Simulation summary

Crystal & System & Method & Remark & Result \\
\hline
AbA-BcB-AbA-stacked 3-layer MoS₂ & sites lettered from the bottom, anions in capitals & HSE06 on r2SCAN+rVV10 geometries & not checked against measurements & mean electrostatic potential at layer 2's atoms minus layer 1's (from the bottom) -42.6 mV; mean electrostatic potential at layer 3's atoms minus layer 2's (from the bottom) 42.6 mV \\
5-layer stack of WS2 in AbA BcB CaC AbA CaC stacking & sites lettered from the bottom, anions in capitals & rev-vdW-DF2 with spin-orbit coupling & not checked against measurements & mean electrostatic potential at layer 2's atoms minus layer 1's (from the bottom) -51.7 mV; mean electrostatic potential at layer 3's atoms minus layer 2's (from the bottom) -60.7 mV; mean electrostatic potential at layer 4's atoms minus layer 3's (from the bottom) -59.8 mV; mean electrostatic potential at layer 5's atoms minus layer 4's (from the bottom) 50.7 mV \\
5-layer stack of WSe2 in AbA CaC BcB CbC BaB stacking & sites lettered from the bottom, anions in capitals & optB86b-vdW & not checked against measurements & mean electrostatic potential at layer 2's atoms minus layer 1's (from the bottom) 58.5 mV; mean electrostatic potential at layer 3's atoms minus layer 2's (from the bottom) 50.1 mV; mean electrostatic potential at layer 4's atoms minus layer 3's (from the bottom) -0.1 mV; mean electrostatic potential at layer 5's atoms minus layer 4's (from the bottom) -57.7 mV \\